formula & system & method & remark & E_B(Hf 4f7/2) (adsorbate-free surface E_vac = 0, calibrated to one experimental line) [eV] \\
\hline
hydroxylated monoclinic HfO2(-111), with 2.3 terminal OH and 2.3 bridging OH per nm² & surface Hf atom (bonded to 6 O, and to N of the adsorbate; 1.6 Å below the adsorbate-free surface's top heavy atom) beside intact adsorbed imidazole, coverage 0.76 per nm² & PBEsol ΔSCF on r2SCAN+rVV10 geometries & its lab check passed, but had no case like this; its calibration, in a metal, may not carry over; less sure for a transition metal in a compound & 21.14 \\